Computed values

At the SCAN+rVV10 level, a chlorine-for-tellurium substitution in kotulskite (palladium monotelluride) (1 in 16) (remark: doubtful: it includes the strain energy of another functional's geometry) shows a substitution energy of 0.03 eV.
At the BEEF-vdW level, Sb substituting for Se (site 2 of 2) in 4Hb-TaSe2 (space group P63/mmc) (1 in 32) (remark: doubtful: it includes the strain energy of another functional's geometry) shows a substitution energy of 2.00 eV.
According to SOGGA11, a beryllium-for-zinc substitution in zinc tin antimonide (space group I-42d, tetragonal) (1 in 8) (remark: doubtful: it includes the strain energy of another functional's geometry) has a substitution energy of -0.09 eV.
According to DFT-PBEsol, Zr substituting for Ta in TaMnGe (space group P-62m) (1 in 9) (remark: doubtful) has a substitution energy of -1.35 eV.
According to DFT-PBEsol, a gallium-for-aluminum substitution (site 1 of 3) in intermetallic PtCuAl6 (space group P4/mmm, tetragonal) (1 in 24) has a substitution energy of 0.04 eV.
According to DFT-HSE06, a tin-for-indium substitution in LiInSi2O6 (space group C2/c, monoclinic) (1 in 4) (remark: doubtful: it includes the strain energy of another functional's geometry) has a substitution energy of 2.04 eV.
According to DFT-HSE06, Pb substituting for Zr in ZrS (space group P4/nmm) (1 in 16) has a substitution energy of 3.50 eV.
According to DFT-r2SCAN, Ge substituting for Bi (next to 8 Bi and 4 Sr) in SrCaBi6 (space group P4/mmm) (1 in 24) (remark: doubtful) has a substitution energy of 0.49 eV.
According to DFT-r2SCAN, Sb substituting for Ge (site 4 of 12) in SnGe6Si (space group Cm) (1 in 36) has a substitution energy of 0.87 eV.
At the N12 level, Zn substituting for Bi (site 2 of 2) in GeBi4Se7 (space group P-3m1) (1 in 12) (remark: doubtful: it includes the strain energy of another functional's geometry) shows a substitution energy of 0.71 eV.
At the DFT-r2SCAN level, an iridium-for-lithium substitution in ilmenite-type lithium niobate (space group R-3, rhombohedral) (1 in 8) shows a substitution energy of 7.28 eV.
At the DFT-r2SCAN level, a chlorine-for-bromine substitution in Cs2PbGeBr6 (space group I4/mmm, tetragonal) (1 in 18) shows a substitution energy of -0.29 eV.